DFT results

Al(CH3CH(CH2)CH3)(hfac) adsorbed on Al/Cu-terminated θ-CuAl2(101), hfac: hexafluoroacetylacetonate
functional: rev-vdW-DF2
longest intra-adsorbate Al-O bond length: 1.89 angstrom
longest intra-adsorbate O-C bond length: 1.45 angstrom
longest intra-adsorbate C-F bond length: 1.36 angstrom